Calculated properties

vdW-DF-cx predicts that an arsenic-for-silicon substitution (As_{Si}) (site 5 of 7) in Si₁₁C (space group Pmm2, No. 25) (1 in 44) (remark: doubtful: it includes the strain energy of another functional's geometry) has a ΔE_sub of 0.05 eV.